Computed values

1. ordered Mg0.2Cd0.4Zn0.4O (No. 119), Hg(Zn), on 1 of 10 sublattice sites: DFT (r2SCAN) cell parameter a 3.358 Å, c lattice constant 24.20 Å, mean dopant-site bond length (CN = 4) 2.257 Å, ΔV_atom/V_atom 1.571 %
2. Ni5Ga6 (No. 71): DFT (r2SCAN) cell parameter a 3.999 Å, unit-cell edge length b 5.830 Å, c lattice constant 11.91 Å, density ρ 8.516 g/cm³, average nearest-neighbor distance 2.456 Å, shortest interatomic contact 2.434 Å
3. delta-MoN (P63mc), La substituting for Mo (site 1 of 2), 1 in 16: DFT (r2SCAN) cell parameter a 5.841 Å, c lattice constant 5.687 Å, mean dopant-site bond length (CN = 6) 2.403 Å, ΔV_atom/V_atom 4.568 %
4. Hf2TiSe6 (No. 162): HSE06+D3 cell parameter a 6.359 Å, c lattice constant 6.281 Å, density ρ 6.633 g/cm³, average nearest-neighbor distance 2.585 Å, average bond length from Hf to its 6 closest atoms 2.648 Å
5. Ca4PbO5 (No. 79): DFT (PBEsol) cell parameter a 7.691 Å, c lattice constant 4.879 Å, density ρ 5.150 g/cm³, average nearest-neighbor distance 2.339 Å, average bond length from Pb to its 6 closest atoms 2.525 Å
6. Co3NiSi2 (No. 31): DFT (r2SCAN) cell parameter a 3.703 Å, unit-cell edge length b 4.861 Å, c lattice constant 7.005 Å
7. ordered GaTe0.375Se0.625 (No. 156): r²SCAN+D3(BJ) cell parameter a 3.878 Å, c lattice constant 32.77 Å
8. In2GaAlN4 (Amm2), O substituting for N (next to 2 Ga and 2 In), 4.17% O: DFT (r2SCAN) cell parameter a 3.323 Å, unit-cell edge length b 6.639 Å, c lattice constant 9.534 Å, mean dopant-site bond length (CN = 4) 2.116 Å, ΔV_atom/V_atom 0.560 %
9. AgCuS (No. 63), Mg(Cu), doped with 25% magnesium: DFT (PBEsol) cell parameter a 3.945 Å, unit-cell edge length b 6.896 Å, mean dopant-site bond length (CN = 3) 2.347 Å, ΔV_atom/V_atom 6.433 %
10. Ta2O5 (No. 65), Bi(Ta), doped with 12.5% bismuth: hybrid DFT (HSE06) cell parameter a 3.859 Å, unit-cell edge length b 13.11 Å, c lattice constant 3.861 Å, mean dopant-site bond length (CN = 6) 2.053 Å, ΔV_atom/V_atom 1.630 %
11. Mg5Ag4Cu (P4/mmm): DFT (r2SCAN) cell parameter a 3.227 Å, c lattice constant 16.77 Å
12. α-Co2Si, Sn(Co) (site 1 of 2), on 1 of 16 sublattice sites: DFT (PBEsol) cell parameter a 4.876 Å, unit-cell edge length b 3.724 Å, c lattice constant 7.084 Å, mean dopant-site bond length (CN = 13) 2.607 Å, ΔV_atom/V_atom 4.542 %